Calculated properties

DFT-r2SCAN predicts that monoclinic ordered Si0.5Ge2.5P4 (space group No. 6) has a mean distance from the P site to its 3 nearest neighbours of 2.323 Å.
DFT-PBE gives monoclinic NbTaNa2P4 (space group No. 12) a mean distance from the P site to its 3 nearest neighbours of 2.539 Å.
DFT-r2SCAN gives monoclinic SiGe2P4 (space group No. 11) a mean distance from the P site to its 3 nearest neighbours of 2.306 Å.
PBE+D3(BJ) gives monoclinic HgPSe3 (space group No. 12) a mean distance from the P site to its 3 nearest neighbours of 2.202 Å.